AuSrSi (I-4m2) by DFT (LDA) => electronic DOS in a window of about ±0.2 eV centered on the Fermi energy 0.556 states/eV per atom
Ni3Rh2 (I4/mmm) by PBEsol+SOC => electronic DOS in a window of about ±0.2 eV centered on the Fermi energy 1.779 states/eV per atom, largest on-site spin moment 0.676 μB, largest orbital moment magnitude on any atom 0.055 μB
SrYZn2Ga2 (P-3m1) by TM => electronic DOS in a window of about ±0.2 eV centered on the Fermi energy 0.412 states/eV per atom
nickel(II) selenide (NiSe) (R-3m) by rVV10 => electronic DOS in a window of about ±0.2 eV centered on the Fermi energy 0.822 states/eV per atom, Fermi-surface average of vF 3.801 10⁵ m/s